DFT results

With HSE, we obtain for ferroelectric lithium tantalate (+2% uniaxial strain along [1-100]) (remark: doubtful) a mean electron effective mass of 0.85 electron masses. Calculations on Pd<sub>5</sub>PtSn<sub>8</sub> (P2/m) (+2.4% shear strain between [001] and [010]) with SevenNet-l3i5 (machine-learned potential) yield an energy relative to the unstrained cell of 0.796 meV/atom and a shear stress of 0.488 GPa. Calculations on ZrWGe (I4/mmm) with MACE-MPA-0 (machine-learned potential) (remark: without LO-TO splitting) yield a highest zone-center phonon frequency of 230 cm⁻¹. With r²SCAN, we obtain for SrFe<sub>2</sub>S<sub>6</sub> (P-31m) (remark: doubtful: a missing or small moment may come from starting with too little spin, or none) a formation energy of -0.50 eV per atom.